{"formula": "layered hexagonal (held flat) ZnO with Na on 4.17% of the cation sites and Ga on 4.17% of the cation sites", "case": "stress-free, one quasi-random Zn44Na2Ga2O48 cell", "xc": "DFT (LDA)", "remark": "not checked against measurements", "total energy difference with respect to the wurtzite phase [meV per formula unit]": 108.9}
{"formula": "rock salt GaN with Mg on 25% of the cation sites and Mo on 8.33% of the cation sites", "case": "stress-free, one quasi-random Ga32Mg12Mo4N48 cell", "xc": "DFT-r2SCAN", "remark": "the same calculation in r2SCAN+rVV10 missed its lab check", "total energy difference with respect to the wurtzite phase [meV per formula unit]": 455.8}
{"formula": "AlN:Ca (rock salt, 6.25 cation% Ca, 2.08% of N sites vacant for charge compensation)", "case": "zero stress, one Al45Ca3N47 special quasirandom structure (SQS)", "xc": "DFT-r2SCAN", "remark": "the same calculation in r2SCAN+rVV10 missed its lab check", "total energy difference with respect to the wurtzite phase [meV per formula unit]": 326.3}
{"formula": "cubic rocksalt (B1) AlN with magnesium and hafnium substituting 12.5% and 12.5% of the cations, respectively", "case": "zero stress, one Al36Mg6Hf6N48 special quasirandom structure (SQS)", "xc": "r2SCAN+rVV10", "remark": "this method missed its lab check", "total energy difference with respect to the wurtzite phase [meV per formula unit]": 139.0}
{"formula": "layered hexagonal (held flat) AlN with In on 12.5% of the cation sites and Gd on 12.5% of the cation sites", "case": "stress-free, one quasi-random Al36In6Gd6N48 cell", "xc": "r2SCAN+rVV10", "remark": "not checked against measurements", "total energy difference with respect to the wurtzite phase [meV per formula unit]": 273.6}
{"formula": "Ca-Nb co-doped h-BN-like GaN (33.3% Ca, 16.7% Nb of cation sites), constrained to be planar", "case": "zero stress, one Ga24Ca16Nb8N48 special quasirandom structure (SQS)", "xc": "DFT (LDA)", "remark": "not checked against measurements", "total energy difference with respect to the wurtzite phase [meV per formula unit]": 95.3}
{"formula": "zinc blende AlN co-doped with 4.17% B and 4.17% Gd on the cation sites", "case": "zero stress, one Al44B2Gd2N48 special quasirandom structure (SQS)", "xc": "DFT-PBEsol", "remark": "not checked against measurements", "total energy difference with respect to the wurtzite phase [meV per formula unit]": 50.4}
{"formula": "layered h-Al0.67Sc0.33N (constrained flat) doped with 4.17 cat.% Hf and with C on 4.17% of the anion sites", "case": "zero stress, one Al30Sc16Hf2C2N46 special quasirandom structure (SQS)", "xc": "DFT-r2SCAN", "remark": "not checked against measurements", "total energy difference with respect to the wurtzite phase [meV per formula unit]": 84.1}
{"formula": "zinc blende GaN with Sr on 4.17% of the cation sites and Zr on 4.17% of the cation sites", "case": "stress-free, one quasi-random Ga44Sr2Zr2N48 cell", "xc": "DFT-PBEsol", "remark": "not checked against measurements", "total energy difference with respect to the wurtzite phase [meV per formula unit]": 34.0}
{"formula": "Li-Si co-doped h-BN-like GaN (4.17% Li, 8.33% Si of cation sites), constrained to be planar", "case": "zero stress, one Ga42Si4Li2N48 special quasirandom structure (SQS)", "xc": "DFT (LDA)", "remark": "not checked against measurements", "total energy difference with respect to the wurtzite phase [meV per formula unit]": 456.1}
{"formula": "cubic rocksalt (B1) Al0.67Sc0.33N with zinc and hafnium substituting 4.17% and 4.17% of the cations, respectively", "case": "zero stress, one Al28Sc16Hf2Zn2N48 special quasirandom structure (SQS)", "xc": "DFT (LDA)", "remark": "the same calculation in r2SCAN+rVV10 missed its lab check", "total energy difference with respect to the wurtzite phase [meV per formula unit]": 2.9}
{"formula": "cubic rocksalt (B1) AlN with strontium and hafnium substituting 4.17% and 4.17% of the cations, respectively", "case": "zero stress, one Al44Sr2Hf2N48 special quasirandom structure (SQS)", "xc": "r2SCAN+rVV10", "remark": "this method missed its lab check", "total energy difference with respect to the wurtzite phase [meV per formula unit]": 360.2}
{"formula": "halite-structured AlN with a cation-site Ca occupancy of 2.08% and an anion-site O occupancy of 2.08%", "case": "zero stress, one Al47CaN47O special quasirandom structure (SQS)", "xc": "DFT (LDA)", "remark": "the same calculation in r2SCAN+rVV10 missed its lab check", "total energy difference with respect to the wurtzite phase [meV per formula unit]": 203.0}
{"formula": "cubic rocksalt (B1) AlN with beryllium and zirconium substituting 8.33% and 8.33% of the cations, respectively", "case": "zero stress, one Al40Be4Zr4N48 special quasirandom structure (SQS)", "xc": "DFT-r2SCAN", "remark": "the same calculation in r2SCAN+rVV10 missed its lab check", "total energy difference with respect to the wurtzite phase [meV per formula unit]": 313.4}
{"formula": "zinc blende AlN co-doped with 12.5% Ga and 12.5% Y on the cation sites", "case": "zero stress, one Al36Ga6Y6N48 special quasirandom structure (SQS)", "xc": "DFT-r2SCAN", "remark": "not checked against measurements", "total energy difference with respect to the wurtzite phase [meV per formula unit]": 46.8}
{"formula": "layered hexagonal phase of Zn0.67Mg0.33O with a calcium cation fraction of 4.17%, constrained to stay flat", "case": "zero stress, one Zn30Mg16Ca2O48 special quasirandom structure (SQS)", "xc": "DFT (LDA)", "remark": "not checked against measurements", "total energy difference with respect to the wurtzite phase [meV per formula unit]": 42.1}